{"compound": "BeCdSn2P4", "space_group": "I-4, tetragonal", "method": "DFT-PBEsol", "single-crystal elastic constant C13 [GPa]": 54.09, "single-crystal elastic constant C33 [GPa]": 110.1, "single-crystal elastic constant C44 [GPa]": 50.22, "polycrystalline Poisson's ratio ν (Hill average)": 0.271, "longitudinal sound speed in the polycrystalline material [km s⁻¹]": 5.211, "transverse sound velocity vt of the polycrystalline aggregate [km s⁻¹]": 2.920}
{"compound": "ZrMo3S4Se2Te2", "space_group": "P1, triclinic", "method": "r2SCAN+D3(BJ)", "average bond length from Zr to its 6 closest atoms [Å]": 2.617}
{"compound": "VRuPtAu", "space_group": "Pmmm, orthorhombic", "system": "under biaxial strain of +3% in the (100) plane, other dimensions fixed", "method": "DFT-PBEsol", "lowest zone-center optical phonon frequency (negative if imaginary) [cm⁻¹]": -79.35}
{"compound": "RbBaSb", "space_group": "P63/mmc, hexagonal", "method": "DFT-PBEsol", "lowest zone-center optical phonon frequency (negative if imaginary) [cm⁻¹]": 51.38, "direction-averaged lattice contribution to the thermal conductivity at room temperature [W m-1 K-1]": 1.038, "κL perpendicular to c at room temperature [W m-1 K-1]": 0.989, "c-axis phonon thermal conductivity κph at room temperature [W m-1 K-1]": 1.135, "average lattice thermal conductivity of the isotopically pure crystal at room temperature [W m-1 K-1]": 1.041}
{"compound": "GeCu2O4", "space_group": "Fddd", "system": "+1% biaxial strain in the (110) plane", "method": "DFT (r2SCAN)", "lowest zone-center optical phonon frequency (negative if imaginary) [cm⁻¹]": 108.5}
{"compound": "RbNaZn2Sb2", "space_group": "P-3m1, trigonal", "method": "PET-OMat-S (machine-learned potential)", "arithmetic mean of the Voigt and Reuss shear moduli [GPa]": 17.82, "aggregate Young's modulus Y (VRH) [GPa]": 42.84, "single-crystal elastic constant C11 [GPa]": 80.79, "single-crystal elastic constant C12 [GPa]": 20.23, "single-crystal elastic constant C13 [GPa]": 5.52, "single-crystal elastic constant C33 [GPa]": 26.97}
{"compound": "Zn2GeTe4", "space_group": "I-42m", "method": "DFT (r2SCAN)", "remark": "without LO-TO splitting", "ω_max(Γ) [cm⁻¹]": 224}
{"compound": "HfZrRu2Sb2", "space_group": "P-4m2, tetragonal", "method": "DFT (r2SCAN)", "remark": "without LO-TO splitting", "ω_max(Γ) [cm⁻¹]": 202}